Calculated properties

Crystal  Space group  System  Functional  Remark  Result
Ru  P63/mmc  free-standing 1.21 nm diameter [2-1-10] nanowire, 23 atoms per repeat, 300 K, current along the wire  r²SCAN  not checked against measurements; magnetic here, unlike the bulk, perhaps spuriously; functionals differ widely on its moments; its moments gain little, and may vanish with more k-points  ballistic Landauer conductance 21.0 G₀; ballistic conductance per unit area 1.41 ×10¹⁵ S/m²; ballistic G/A as a fraction of the bulk value 0.970; electrical conductivity normalized to the bulk value for the same constant relaxation time 0.596; ratio of majority-spin to total ballistic conductance 50 %
N/F-substituted SrTiO$_{3}$ in the perovskite structure (1 O-site N and 1 O-site F per 8 f.u.)  -  lowest-energy configuration found, zero stress, space group P1, pseudocubic axes with a ≤ b ≤ c  PBEsol on r2SCAN+rVV10 geometries  not checked against measurements; its symmetry isn't settled  mean Born dynamical charge of oxygen in the a direction -3.31 e; average Born effective charge of O along the b axis -3.32 e; average Born effective charge of O along the c axis -2.87 e; mean Born dynamical charge of nitrogen in the a direction -1.91 e; average Born effective charge of N along the b axis -1.91 e; average Born effective charge of N along the c axis -6.28 e
reaction CO* → C* + O* on Mo/Si-terminated tetragonal MoSi2(110)  -  -  harmonic transition-state theory on r2SCAN+rVV10//rev-vdW-DF2  the same calculation in rev-vdW-DF2 missed its lab check on barriers; a much lower path may exist  log10 k$_{f}$(200 °C) in s⁻¹ -5.9; log10 k$_{f}$(300 °C) in s⁻¹ -2.8; log10 k$_{f}$(400 °C) in s⁻¹ -0.7; log10 k$_{b}$ (s⁻¹ per site, unit coverages) at 300 °C -6.9; log10 of the reactive sticking probability at 300 °C -0.8
wurtzite Al$_{0.67}$Sc$_{0.33}$N co-doped with Ca (2.08% of cation sites) and Hf (2.08% of cation sites)  -  zero pressure, one Al$_{30}$Sc$_{16}$HfCaN$_{48}$ SQS, single-domain state  HSE06  not checked against measurements  piezoelectric modulus e$_{33}$ 2.58 C/m²; piezoelectric modulus e$_{31}$ -0.70 C/m²; piezoelectric modulus e$_{15}$ -0.24 C/m²; e31,f -2.44 C/m²
gas-phase reaction VCl3(NCO) → VCl3 + NCO  -  -  PBE0-D3(BJ)  -  interatomic distance from vanadium to the nitrogen atom of the leaving ligand in the reactant 1.810 Å; summed Wiberg-Mayer bond order to the departing ligand 0.93; inverse compliance constant of the breaking bond 355 N/m; Σq_Bader over the atoms of the leaving ligand, reactant state -0.50 e; electronic dissociation energy to unrelaxed fragments 351 kJ/mol
D513 Ni2Al3(11-20) / 3 O atoms per nm² / D513 Ni2Al3(11-20) junction  -  stacking from bottom to top, close-packed rows parallel  r²SCAN  this method missed its lab check; an idealized interface  work of separation at the weakest cut 3.32 J m⁻²
Ruddlesden-Popper Sr3Ti2O7 with 1 La for Sr and 1 Sc for Ti in 2 formula units  -  lowest arrangement found, stress-free, space group P1, the ideal Ruddlesden-Popper cell's axes a ≤ b, single domain at 0 K and fixed strain  GGA-PBEsol  the same calculation in r2SCAN+rVV10 missed its lab check; the cell is polar, so this may be a frozen ferroelectric's response  differential permittivity along a averaged over fields from −1 to +1 MV/cm 82.6; induced polarization along the a axis at 1 MV/cm for the stiffer field polarity 6.42 μC/cm²; volumetric energy density on charging to 1 MV cm⁻¹ in the dielectrically stiffer sense along a 2.88 J/cm³; polarization change ΔP along a under 1 MV/cm applied in the dielectrically softer sense 8.03 μC/cm²; dielectric energy density under 1 MV/cm applied in the more polarizable sense along a 3.72 J/cm³
gaseous Co(CO)2(NO)(NCMe)  -  name: (acetonitrile)dicarbonyl(nitrosyl)cobalt  ωB97M-V//ωB97X-D3(BJ)  spin-contaminated  Co 3d contribution to the orbital from which the electron is removed in vertical ionisation 77 %; C 2s contribution to the orbital from which the electron is removed in vertical ionisation 8 %; C 2p contribution to the orbital from which the electron is removed in vertical ionisation 6 %; O 2p contribution to the orbital from which the electron is removed in vertical ionisation 4 %; root-mean-square orbital radius r$_{rms}$ of the electron removed by vertical ionization 1.2 Å
MeOH adsorbed on amorphous Si2N2O with 1.7 NH2, 3.4 OH and 3.4 NH per nm²  -  coverage 0.85 per nm², intact  HSE06-D3//r2SCAN+rVV10  not checked against measurements; one small patch, and a learned potential made the glass; the surface is metastable, as it has a lower form  ΔE$_{ads}$ (negative means binding) -0.93 eV
polar orthorhombic (Pca21) Hf$_{0.5}$Zr$_{0.5}$O$_{2}$ with Sr on 3.12% of the cation sites and compensating vacancies on 1.56% of the O sites  -  (001)-oriented film at +2% biaxial strain, single Zr$_{16}$Hf$_{15}$SrO$_{63}$ special quasirandom structure  r²SCAN  not checked against measurements  orientationally averaged static dielectric constant, clamped cell 26.9; low-frequency dielectric constant along the growth direction at constant strain 28.4; orientationally averaged ε$_{∞}$ 4.80; static relative permittivity ε$_{r}$ along the long axis a at constant strain 22.0; static relative permittivity ε$_{r}$ along the b axis at constant strain 30.4; polar-axis (c) static dielectric constant, strain-clamped 28.4
amorphous InGaZnO$_{4}$ generated with a cooling rate of 3 K/ps  -  O atom (of those within 4 Å) whose 1s level changes most at an O vacancy (charge +2)  HSE06 ΔSCF on r2SCAN geometries  not checked against measurements; a learned potential made the glass; some sites aren't minima in HSE06; some sites include a lasting rearrangement of the glass  1σ spread of the O 1s core-level binding-energy shift over 28 sites 0.35 eV
wurtzite AlN co-doped with B (8.33% of cation sites) and La (8.33% of cation sites)  -  0 GPa, Al$_{40}$B$_{4}$La$_{4}$N$_{48}$ quasirandom supercell, single configuration  GGA-PBEsol  the same calculation in r2SCAN+rVV10 missed its lab check  thickness-mode electromechanical coupling coefficient kt² 8.5 %
SrPd$_{3}$O$_{4}$  Pm$\bar{3}$n, cubic  r²SCAN geometry  LAK + Boltzmann transport with a constant mean free path  not checked against measurements; it has a gap, or nearly one, in some functional, so may be no metal  orbital MR (B ⊥ I, Bλ = 100 T nm, three-axis average) 4.4 %; orbital MR (B ⊥ I, Bλ = 1000 T nm, three-axis average) 140 %; orbital contribution to the longitudinal magnetoresistance at Bλ = 100 T nm, averaged over x, y and z 1.5 %; orbital contribution to the longitudinal magnetoresistance at Bλ = 1000 T nm, averaged over x, y and z 18 %
gas-phase dissociative ionization e⁻ + SiCl3(OPh) → SiCl3 + OPh⁺ + 2 e⁻  -  -  ωB97M-V//ωB97X-D3(BJ)  not checked against measurements  thermochemical threshold at 0 K 12.80 eV
Si–O bond cleavage by aqueous OH⁻ in the low-k organosilicate cluster model Si(CH$_{3}$)$_{2}$(OH)-OSiH$_{3}$  -  3 additional explicit water molecules, 1 M etchant, associative mechanism  r2SCAN-D4/SMD//B3LYP-D4  this method missed its lab check  activation free energy at 25 °C (largest rise from the reactants or any earlier minimum) 62.7 kJ/mol; log10 of the per-bond transition state theory rate in s⁻¹ at 25 °C in 1 M etchant 1.8
cobalt on the nitrogen site in freestanding monolayer h-BN  -  -  rev-vdW-DF2  -  charge state with the lowest formation energy at midgap E$_{F}$ 0.00 e
NH$_{2}$NH* → NH$_{2}$* + NH* on Cu(111)  -  -  r2SCAN+rVV10//rev-vdW-DF2  not checked against measurements  energy of reaction with all species adsorbed separately -0.79 eV
gas-phase DEA reaction SnOCl + e⁻ → SnO⁻ + Cl  -  -  r2SCAN-D4//ωB97X-D3(BJ)  not checked against measurements  thermochemical threshold at 0 K 1.32 eV
(0001)-oriented α-Al$_{2}$O$_{3}$ with its surface hydroxylated to 15.3 bridging OH per nm²  -  surface O atom (bonded to H and 2 Al, and to Ti of the adsorbate; donating 2 H bonds to O; level with the adsorbate-free surface's top heavy atom; O-Al 1.89 to 2.00 Å, O-adsorbate Ti 2.12 Å) beside the adsorbed product of the step O-H* + TiCl4 → O-TiCl3* + HCl, adsorbate coverage of 0.73 per nm²  r2SCAN on r2SCAN+rVV10 geometries  the product may have lower forms  Bader atomic charge q(O) in the electronic ground state -1.47 e; Bader atomic charge q(O) in the core-hole final state, hole charge counted -0.92 e
H-free a-SiO_xC_y with 9 at.% C (cell composition Si$_{42}$C$_{10}$O$_{64}$)  -  one CO2 molecule, one simulation cell's bottleneck, Si6C2O4 ring, centered 1.61 Å from the closest atom of the pristine glass, closest contact O···O = 2.32 Å  r2SCAN on r2SCAN+rVV10 geometries  not checked against measurements; the glass is a bond-switching model; for the intact gas, which may also react with the glass  permeation energy barrier ΔE$_{perm}$ (top of the easiest pathway through the glass, with the free gas as zero) 3.35 eV; diffusion barrier (highest point on the lowest-barrier path through the glass, relative to the lowest-energy site) 3.60 eV
silyl-transfer reaction TaCl$_{5}$ + Si$_{2}$H$_{6}$ → Ta(SiH$_{3}$)Cl$_{4}$ + SiH$_{3}$Cl in the gas phase  -  -  ωB97M-V//ωB97X-D3(BJ)  not checked against measurements  reaction enthalpy ΔH$_{r}$ (298 K) 24.5 kJ/mol; free enthalpy of reaction Δ$_{r}$G at 100 °C and 1 bar 19.4 kJ/mol; free enthalpy of reaction Δ$_{r}$G at 200 °C and 1 bar 18.6 kJ/mol; free enthalpy of reaction Δ$_{r}$G at 300 °C and 1 bar 17.8 kJ/mol; free enthalpy of reaction Δ$_{r}$G at 400 °C and 1 bar 17.1 kJ/mol
wurtzite Al0.75Sc0.25N with Y on 16.7% of the cation sites  -  (0001) film at -3% biaxial strain, one quasi-random Al28Sc12Y8N48 cell  r2SCAN+rVV10  not checked against measurements  open-circuit longitudinal sound velocity along the c axis 8.41 km/s
low quartz (SiO$_{2}$)  -  boron interstitial defect, charge +3, C2 symmetry, local vibrational mode: the highest of 4, in a phonon gap  r²SCAN  -  mode kinetic energy fraction on O at 1.51 Å from the defect B atom (higher value of 2 such neighbors) 0.34; KE(O)/KE(mode) for O at 1.51 Å from defect B (lower ratio of 2 such atoms) 0.34; fraction of the mode's kinetic energy localized on the defect's B atom 0.17
OH-terminated amorphous Ta$_{2}$O$_{5}$ (4.7 OH nm⁻²)  -  reaction [C5H7O2]* + Hf(NMe2)4 → NMe2* + [C5H7O2]Hf(NMe2)3* (Hf(NMe2)4 = tetrakis(dimethylamido)hafnium) at a full inhibitor layer of acetylacetone (enol) (bound by Hacac + OH* → C5H7O2* + H2O; 3.1 per nm²), surface cell area 1.27 nm², p = 10 Pa  transition-state theory on optB88-vdW//r2SCAN+rVV10  not checked against measurements; a product has no bond to the surface, and might desorb; an unconfirmed saddle; one patch of a glass that a learned potential made; other bonds change too; the slab has a lower form; with estimated vibrations  log10(net TOF / s⁻¹) at 150 °C, without competing reactions -17.8; log10(net TOF / s⁻¹) at 250 °C, without competing reactions -15.7; log10(net TOF / s⁻¹) at 350 °C, without competing reactions -14.3
gaseous GeMe3(OAc)⁺  -  doublet, cation of: (acetato)trimethylgermane  ωB97X-D3(BJ)  -  zero-point energy 4.361 eV
tetragonal polymorph of HfO$_{2}$ (P42/nmc) with 9.38% of its cation sites taken by Y and 9.38% by P  -  0 GPa, Hf$_{26}$Y$_{3}$P$_{3}$O$_{64}$ quasirandom supercell, single configuration  LDA  not checked against measurements; the tetragonal cell is distorted, and is tetragonal only on average  computed E$_{gap}$ (counting any defect levels) 4.22 eV
molecule of O$_{2}$ occupying an interstice in an amorphous oxide of In and Zn in the atomic ratio 1:2  -  relative to gas-phase O$_{2}$ with the Fermi level at the bottom of the conduction band, in the configuration beside a void that for defect charge 0 is triplet O$_{2}$, one oxygen atom bonded to indium at 2.62 Å and the other to no metal  DD-PBE0  a learned potential made the glass; not checked against measurements, and a related check on crystals missed; without dispersion; one site in one model  defect formation energy, q = 0 0.83 eV; defect formation energy, q = -1 -0.14 eV; defect formation energy, q = -2 -0.81 eV
(10$\bar{1}$0) face of beta-Si$_{3}$N$_{4}$, initially pristine, after chlorine adsorption to a coverage of 4.5 atoms per nm²  -  simulation cell with a 1.32 nm² cross-section parallel to the surface  HSE06//r2SCAN+rVV10  a rebuilt layer, which a real surface needn't reach  vacuum-level shift ΔE$_{vac}$ from the unmodified surface, with the slab-interior potential as reference 0.20 eV
1T-HfS$_{2}$  -  zinc-on-hafnium substitution  r2SCAN+rVV10 with HSE06 band edges  -  (−2/0) charge transition level above the VBM 0.48 eV; (−2/0) charge transition level below the CBM 1.37 eV
isolated neutral S–S diatomic system  -  lowest electronic state found, relative to the separated-atom limit  scalar-relativistic PBE0  not checked against measurements  interaction potential at an internuclear distance of 1 Å 69.61 eV; interaction potential at an internuclear distance of 1.1 Å 42.42 eV; interaction potential at an internuclear distance of 1.2 Å 24.09 eV; interaction potential at an internuclear distance of 1.3 Å 12.22 eV; interaction potential at an internuclear distance of 1.4 Å 4.759 eV; interaction potential at an internuclear distance of 1.5 Å 0.210 eV
[$\bar{1}$11] symmetric tilt GB Σ21(541) of FCC gold  -  -  r²SCAN  not checked against measurements; may depend on the cell's size  work of separation into two free surfaces 1.76 J m⁻²
amorphous indium gallium zinc oxide with an atomic ratio of In:Ga:Zn = 2:2:1  -  O atom (bonded to 3 Ga at 1.88 to 1.95 Å), pristine, quenched model 7  HSE06 on r2SCAN geometries  such values missed their lab check; a learned potential made the glass  ¹⁷O quadrupole coupling constant (C_Q) 6.41 MHz